First-principles data

Ca4BiTe2Br in I4/mmm
functional: HSE06
a: 6.343 Å
lattice constant c: 12.89 Å
mass per unit volume: 4.508 g/cm³
avg. NN distance rNN: 3.146 Å
shortest nearest-neighbor distance: 3.101 Å

KAg3ZrSe4 in P-43m, Cd substituting for Ag, 8.33% Cd
functional: HSE06
remark: doubtful: the cells may be in different spin or electronic states, so their differences needn't come from the stated change
theoretical widest DOS gap near the Fermi level EF: 1.533 eV